First-principles data

tetragonal AlSb(101) surface (No. 136), 11.3 Å thick
functional: HISS+SOC
theoretical band-gap energy: 1.4 eV
measured: bulk AlSb (zincblende, F-43m): band gap 1.63 eV

hexagonal Hf3Mn3GaSb2 (No. 189)
functional: rev-vdW-DF2
theoretical band-gap energy: 0.0 eV